First-principles data

formula; case; functional; remark; ⟨d_M–O⟩ for μ_3-O at the negative polar surface [angstrom]; mean net atomic charge from Bader analysis for oxygen bonded to 3 cations on the face at the negative end of the polarisation [e]
a free-standing (011) film of 16 cation layers cut from polar orthorhombic (Pca21) HfO2; polar axis c, bare, faces named by its polarization as cut; r2SCAN+rVV10; "not checked against measurements; the film left that phase as it relaxed, and what it became depends on the search; the phase may yet survive in DFT; a lower form may have been missed"; 2.14; -1.31